According to PBEsol, orthorhombic Bi₄O₄S₃ in Amm2 (remark: doubtful) has a hole conductivity effective mass (directional harmonic mean) of 0.609 m0.